Simulation summary

* SiO2/Si0.5Ge0.5(001) interface with the Si0.5Ge0.5 strained to Si, Si dangling bond (backed by two Si and one Ge, a centre of the Pb family) near the interface, 0.9 Å into the Si0.5Ge0.5 from interface 1, total charge 0, reaction: Si• + HF → Si-F + H: r2SCAN + harmonic transition-state theory (remark: one path at one site in one model; the released atom ends up bonded, not free; an end point may not be fully relaxed; more than one step, with one saddle converged; only H's modes are counted; no tunnelling; not checked against measurements) deuterium kinetic isotope effect (k_H/k_D) on the forward rate constant at 125 °C 4.5, deuterium kinetic isotope effect (k_H/k_D) on the forward rate constant at 400 °C 2.5
* regular O atom near the interface of SiO2 on Si(110), 0.7 Å into the amorphous SiO2 from interface 1, total charge +1, reaction: H in a bond of the channel → H on the interface's O: r2SCAN + harmonic transition-state theory (remark: one path at one site in one model; the reactants have a lower arrangement; only H's modes are counted; no tunnelling; not checked against measurements) deuterium kinetic isotope effect (k_H/k_D) on the forward rate constant at 125 °C 2.4, deuterium kinetic isotope effect (k_H/k_D) on the forward rate constant at 400 °C 1.8
* vacant oxygen site near the boundary between amorphous SiO2 and the (-201) face of β-phase Ga2O3, 6.1 Å into the β-Ga2O3 from interface 1, total charge +1, reaction: H in the O vacancy → the vacancy + H on a nearby anion: r2SCAN + harmonic transition-state theory (remark: one path at one site in one model; only H's modes are counted; no tunnelling; not checked against measurements) deuterium kinetic isotope effect (k_H/k_D) on the forward rate constant at 125 °C 1.7, deuterium kinetic isotope effect (k_H/k_D) on the forward rate constant at 400 °C 1.5, k_H/k_D for the reverse reaction at 125 °C 4.0, k_H/k_D for the reverse reaction at 400 °C 2.3
* regular O site near the amorphous Al2O3/SnO(001) interface, 1.5 Å into the amorphous Al2O3 from interface 2, total charge +1, reaction: O-H → H on another O, sought towards the channel's middle: r2SCAN+rVV10 + harmonic transition-state theory (remark: one path at one site in one model; only H's modes are counted; no tunnelling; not checked against measurements) deuterium kinetic isotope effect (k_H/k_D) on the forward rate constant at 125 °C 3.2, deuterium kinetic isotope effect (k_H/k_D) on the forward rate constant at 400 °C 2.2, k_H/k_D for the reverse reaction at 125 °C 3.0, k_H/k_D for the reverse reaction at 400 °C 2.1
* threefold-coordinated Si atom with one dangling bond and three O neighbours, near the interface between SiO2 and Si0.75Ge0.25(110) strained to the Si lattice, 4.3 Å into the amorphous SiO2 from interface 2, total charge 0, reaction: Si-H + HCl → Si-Cl + H2: r2SCAN + harmonic transition-state theory (remark: one path at one site in one model; the reactants have a lower arrangement; only H's modes are counted; no tunnelling; not checked against measurements) deuterium kinetic isotope effect (k_H/k_D) on the forward rate constant at 125 °C 2.5, deuterium kinetic isotope effect (k_H/k_D) on the forward rate constant at 400 °C 2.0
* a Si dangling bond (backed by three C) near the interface of Al2O3 on 4H-SiC(0001), 0.9 Å into the 4H-SiC from interface 1, the Si face, (0001), of 4H-SiC against Al2O3, total charge 0, reaction: Si-H + H′2 → Si-H′ + HH′: r2SCAN + harmonic transition-state theory (remark: one path at one site in one model; only H's modes are counted; no tunnelling; the same calculation in HSE06 missed its lab check) deuterium kinetic isotope effect (k_H/k_D) on the forward rate constant at 125 °C 3.1, deuterium kinetic isotope effect (k_H/k_D) on the forward rate constant at 400 °C 2.4, k_H/k_D for the reverse reaction at 125 °C 3.2, k_H/k_D for the reverse reaction at 400 °C 2.4